At the r2SCAN+rVV10 level, Cs2LiCrCl6 (space group #164) shows an E_f of -2.09 eV per atom.
At the GGA-PBE level, KYbCl3 (space group #62) shows an E_f of -2.20 eV per atom.
At the r²SCAN level, W8Re3C6 (space group P-3m1) shows a density ρ of 17.21 g/cc, an energy relative to competing phases of 119 meV per atom, a crystal binding energy relative to isolated atoms of 7.78 eV per atom and a total density of states (TDOS) at E_F of 0.35 per eV per atom.
At the GGA-PBE level, Cs2BaSn4 (space group #11) shows a density ρ of 4.34 g/cc and a crystal binding energy relative to isolated atoms of 2.66 eV per atom.
At the HSE level, Mg3CrN4 (space group Pnma) shows a calculated min. direct gap of 2.68 eV.
At the r2SCAN+rVV10 level, Li2ReI6 (space group #189) shows a density ρ of 5.59 g/cc, an energy relative to competing phases of 65 meV per atom and a crystal binding energy relative to isolated atoms of 2.79 eV per atom.
At the r²SCAN level, Li2MgVH6 (space group R3) shows a highest magnetic moment on any atom of 1.77 μ_B, a net magnetization of 0.39 T and an energetic preference for ferromagnetism over the lowest-lying alternative ordering of 6 meV per magnetic atom.
At the GGA-PBE level, TaIr (space group #51) shows a density ρ of 19.11 g/cc, an energy relative to competing phases of 33 meV per atom, a crystal binding energy relative to isolated atoms of 8.30 eV per atom and a total density of states (TDOS) at E_F of 0.95 per eV per atom.
According to r²SCAN, RbZn3Sb3 (space group Fmmm) has a net spin moment of 0.00 μB per atom.
Experimentally, FeTe (tetragonal, P4/nmm) has a density of 6.8 g/cm³ (298 K). According to r2SCAN+U+rVV10, FeTe (space group #67) has a density ρ of 5.74 g/cc.
According to r2SCAN+U, PbMnF6 (space group R-3m) has a calculated bandgap energy of 3.38 eV.
At the r2SCAN+U level, CoMnF4 (space group Cm) shows a volume of 11.6 Å3/atom.